With r2SCAN+SOC, we obtain for the (10-10) surface of ScOsGe (P-62m) (18.0 Å film) a density of states within about 0.2 eV of the Fermi level of 0.334 states/eV per atom.

With vdW-DF-cx, we obtain for a (10-10)-oriented surface of hexagonal Ag1 Al3 Ge2 Y3 (P-62m) (18.1 Å film) a density of states within about 0.2 eV of the Fermi level of 0.450 states/eV per atom.

Calculations on the (10-10) surface of Ti3Ni3Ge2Si (P-62m) (10.7 Å film) with hybrid DFT (HSE06) yield a density of states within about 0.2 eV of the Fermi level of 0.416 states/eV per atom.

With v2-sregTM, we obtain for a (100)-oriented surface of tetragonal Ag3 In1 (I4/mmm) (4.2 Å film) (remark: doubtful) a density of states within about 0.2 eV of the Fermi level of 0.312 states/eV per atom.

Calculations on a (110)-oriented surface of tetragonal Mo1 Ni2 Ru2 (I4mm) (3.7 Å film) with r2SCAN+rVV10 yield a density of states within about 0.2 eV of the Fermi level of 1.349 states/eV per atom.

Calculations on a (001) surface slab of Ni4 O5 Zn1 (about 7 Å thick ({110} on the underlying cubic axes), with Mn for the outermost Ni) with DFT-PBEsol yield a density of states within about 0.2 eV of the Fermi level of 0.368 states/eV per atom, a spin polarisation near the Fermi level of 28.55 % and a largest spin moment on one atom of 3.993 μB.

With HSEsol, we obtain for a (110)-oriented surface of tetragonal Cr1 Ni5 Zn4 (P4/mmm) (7.3 Å film) (remark: doubtful) a density of states within about 0.2 eV of the Fermi level of 0.283 states/eV per atom.

Calculations on a (110)-oriented surface of tetragonal La2 Mg1 (P4/mmm) (5.3 Å film) with hybrid DFT (HSE06) yield a density of states within about 0.2 eV of the Fermi level of 1.291 states/eV per atom.

Calculations on a (001)-oriented surface of orthorhombic Co5 Ga6 (Immm) (18.0 Å film) with hybrid DFT (HSE06) yield a density of states within about 0.2 eV of the Fermi level of 0.271 states/eV per atom.

Calculations on a (111)-oriented surface of cubic Ca1 Tl3 (Pm-3m) (11.0 Å film) with r2SCAN+SOC (remark: doubtful) yield a density of states within about 0.2 eV of the Fermi level of 0.535 states/eV per atom.

Calculations on the (100) surface of RhCo2 (P4/nmm) (10.3 Å film) with optPBE-vdW yield a density of states within about 0.2 eV of the Fermi level of 1.389 states/eV per atom, a spin polarisation near the Fermi level of -31.37 % and a largest spin moment on one atom of 1.827 μB.

With DFT (r2SCAN), we obtain for a (010)-oriented surface of orthorhombic Mn1 Pt2 Zn8 (Immm) (7.0 Å film) (remark: not the ground state) a density of states within about 0.2 eV of the Fermi level of 0.338 states/eV per atom, a spin polarisation near the Fermi level of -6.05 % and a largest spin moment on one atom of 4.107 μB.